Simulation summary

Calculations on the etch step (*O)3Sn(OH) + HF(g) + H2O(g) → (*O)3SnF + H2O(g) + H2O(g) (HF replacing OH, with H2O as the proton's relay; Sn in place of the reacting Si atom) on α-cristobalite SiO₂(101) surface with 4.9 single silanols/nm² (1.63 nm² surface cell) with HSE06-D3(BJ)//r²SCAN+rVV10 with a CCSD(T) cluster correction (remark: r2SCAN+rVV10 missed its lab check on barriers; a barrierless path may exist; a higher saddle may lie on the way; the saddle covers only a later part of the step) yield a transition state energy E_TS referenced to the free reactants of -1.23 eV.